Simulation summary

- HfSnO4 [Cmmm, No. 65], (100) slab, 6.8 Å film: r²SCAN ionization potential 8.00 eV
- silver chloride (AgCl), (001)-oriented film, about 11 Å thick, with Cu for the outermost Ag: GGA-PBEsol electron affinity (EA) 4.82 eV
- HfSnS4 [Imma, No. 74], (110) slab, 5.1 Å film: HSE06@PBE electron affinity (EA) 4.49 eV
- In4Al2As3Sb3 [P1, No. 1], V_As⁰ center (site 2 of 3), 24-atom cell: HSE (remark: doubtful) total magnetic moment per cell 0.500 μ_B, largest on-site spin moment 0.039 μ_B
- ordered Ga0.5Al0.5InO3 [R3, No. 146]: GGA-PBEsol CBM effective mass 0.23 m0
- ZrSn3S8 [C2/m, No. 12], 2D form, 2 layers: LDA calculated smallest valence-to-conduction band gap at the same k-point 1.058 eV
- ordered Hf0.5Ti0.5O2 [P2_1/m, No. 11], (010) slab, 3.6 Å film: WC ionization potential 7.79 eV
- VCo2Si6 [P-3m1], Sn substituting for Si (next to 1 Co, 3 Si and 3 V), 1 in 24: GGA-PBE density of states within about 0.4 eV of the Fermi energy 0.487 states/eV per atom
- SrAlGe [P-6m2, No. 187], V_Sr⁰ center, 24-atom cell, from the pure elements: SCAN (remark: doubtful: it includes the strain energy of another functional's geometry) E_f 2.56 eV
- rock salt aluminum arsenide [Fm-3m, No. 225], Si_Al center, 1 in 16: r²SCAN substitution energy 1.05 eV
- ordered K1.5Na0.5TeO4 [P-3m1, No. 164]: r²SCAN E_form -1.51 eV atom⁻¹
- Pt2Bi3Sb [R-3, No. 148], Cd_Sb center, 1 in 4: r²SCAN substitution energy 1.06 eV